Simulation summary

InAlP₂ (space group P-4m2), -1.5% biaxial strain in the (001) plane
functional: DFT (PBEsol)
lattice constant a: 3.950 Å
lattice constant c: 5.755 Å
density: 3.769 g/cm³
mean distance to the nearest neighbour: 2.409 Å
shortest distance from Al to its first shell of neighbours: 2.373 Å
longest distance from Al to its first shell of neighbours: 2.373 Å

In₃Al₃AsSb₅ (space group Pmm2), +2% biaxial strain in the (001) plane
functional: r2SCAN meta-GGA
lattice constant a: 4.523 Å
lattice constant b: 4.540 Å
lattice constant c: 18.44 Å
density: 4.863 g/cm³
mean distance to the nearest neighbour: 2.699 Å
shortest distance from Sb to its first shell of neighbours: 2.691 Å

LaZrBr₂, 2D slab
functional: DFT (PBE)
lattice constant a: 3.765 Å
mean distance to the nearest neighbour: 2.934 Å
height between the outermost atoms: 6.678 Å
shortest distance from Br to its first shell of neighbours: 2.820 Å
longest distance from Br to its first shell of neighbours: 3.048 Å

Sb₄Se₃Te₃ (space group P-1), +1% biaxial strain in the (001) plane
functional: r2SCAN+D3(BJ)
lattice constant a: 4.197 Å
lattice constant b: 7.196 Å
lattice constant c: 10.21 Å
density: 6.085 g/cm³
mean distance to the nearest neighbour: 2.878 Å
shortest distance from Se to its first shell of neighbours: 2.766 Å